Calculated properties

CdZrO3 (cadmium zirconate) in R32 | DFT-HSE06 | computed band gap: 4.1 eV
TiSSe in P3m1, ultrathin sheet, 1 layer | MS2 | work function: 5.4 eV
SrPd2As2 in I4/mmm | DFT-PBEsol | density of states within about 0.4 eV of the Fermi level: 0.429 states/eV per atom
GeCr2SiSe6, ultrathin sheet | DFT-PBE | largest spin moment on one atom: 2.862 μB
rock-salt thallium(I) bromide in Fm-3m, neutral H interstitial, 32-atom cell, Br-rich | DFT-PBE | defect formation energy: 2.2 eV
InSn in P6_3/mmc | DFT-PBE | lattice constant a: 4.506 Å | lattice constant c: 6.823 Å | density: 6.464 g/cm³ | mean distance to the nearest neighbour: 3.111 Å | shortest distance between two atoms: 3.111 Å
B1 zirconium mononitride, (001) surface plane, 6.8 Å film | DFT-PBEsol | mean distance to the nearest neighbour: 2.214 Å | distance between the film's outermost nuclei: 4.704 Å | shortest distance between two atoms: 2.146 Å
Si4C3Ge in Amm2 | r2SCAN+D3(BJ)-ATM | density of states within about 0.4 eV of the Fermi level: 0.098 states/eV per atom
CuPt-ordered GaAlAs2 in R3m, (11-20) surface plane, 6.0 Å film | DFT-r2SCAN | mean distance to the nearest neighbour: 2.438 Å | distance between the film's outermost nuclei: 4.469 Å | shortest distance between two atoms: 2.421 Å
PdIr in R-3m, (10-11) surface, 9.4 Å film | RPBE | density of states within about 0.2 eV of the Fermi level: 1.283 states/eV per atom
IrPtSi2 in P2_1/m | DFT-PBE | density of states within about 0.4 eV of the Fermi level: 0.166 states/eV per atom
Fe3Co2Ni in P4/mmm, (110) surface plane, 6.1 Å film | DFT-PBE | density of states within about 0.2 eV of the Fermi level: 0.771 states/eV per atom | largest spin moment on one atom: 2.950 μB